crystal & symmetry & functional & total (electronic + ionic) dielectric constant & lab value \\
\hline
KCu$_{3}$S$_{2}$ & C2/m & r²SCAN & 12.5 & - \\
ordered Hf$_{0.5}$Zr$_{0.5}$Se$_{1.5}$S$_{1.5}$ & Pm & r²SCAN+rVV10 & 12.8 & - \\
Co$_{2}$(CN$_{2}$)$_{3}$ & R$\bar{3}$c & r²SCAN & 14.4 & - \\
Hg2SnS4 & I-4 & r²SCAN & 15.6 & - \\
vanadium dioxide fluoride (VO$_{2}$F) & Cc & r²SCAN+rVV10 & 36.0 & - \\
triclinic MoO$_{3}$·H$_{2}$O & - & r²SCAN+rVV10 & 9.9 & - \\
BiB3O6 & Pca21 & r²SCAN & 20.1 & BiB3O6 (α, C2): static permittivity 13.8 (single crystal, 298 K, eps33 component, constant stress, impedance method) \\
antimony selenide bromide (SbSeBr) & Pnma & r²SCAN+rVV10 & 66.1 & - \\
KSb$_{5}$S$_{8}$ & Pc & r²SCAN+rVV10 & 35.2 & - \\
KAlSi$_{2}$O$_{6}$ & C2 & r²SCAN & 4.7 & KAlSi2O6 (leucite, I41/a): static permittivity 7.13 (at radio frequency) \\
tribasic sodium phosphate (Na$_{3}$PO$_{4}$) & Pnma & r²SCAN+rVV10 & 4.6 & - \\
BaSr$_{2}$TiO$_{5}$ & Immm & r²SCAN & 47.7 & - \\
LiY3SiSe6S & P21 & r²SCAN+rVV10 & 16.8 & - \\
hafnium nitride iodide (HfNI) & P2$_{1}$/m & r²SCAN+D4 & 11.8 & - \\
alpha-zirconium chloronitride & Pmmn & r²SCAN+rVV10 & 16.1 & - \\
AuScSe$_{2}$ & R$\bar{3}$m & r²SCAN+rVV10 & 12.5 & - \\